When Nb substituting for Sc in Sc2RuPd (P4/mmm) (1 in 16) is calculated with r2SCAN, the substitution energy is 1.17 eV. When Cr substituting for Fe in ZrFe3B2 (P6/mmm) (1 in 18) is calculated with PBEsol, the density of states within about 0.4 eV of the Fermi level is 0.836 states/eV per atom, the spin polarisation near the Fermi level is -31.08 %, the net spin moment of the cell is 15.25 μB and the largest spin moment on one atom is 1.021 μB. We ran r2SCAN+D3(BJ) on V$_2$SnS$_6$ (C2/m) and found that its formation energy is -0.86 eV/atom. We ran r2SCAN on the (100) facet of Al$_4$InPSb$_4$ (I$\bar{4}$) (19.2 Å thick film) and found that its electron affinity is 4.36 eV.